Calculated properties

formula & system & method & remark & adsorption energy for molecular (undissociated) adsorption, negative if favourable [eV] \\
\hline
amorphous SiO$_2$ surface bearing 4.1 OH groups per nm² & tetrakis(dimethylamido)hafnium adsorbed on a full inhibitor layer of trimethoxy(propyl)silane (bound by Si(nPr)(OMe)3 + H* → SiC5H13O2* + CH4O; 2.8 per nm²), less one molecule per cell,, cell footprint 1.45 nm² & rev-vdW-DF2//r2SCAN+rVV10 & not checked against measurements; one patch of a glass that a learned potential made; the slab has a lower form & -0.75 \\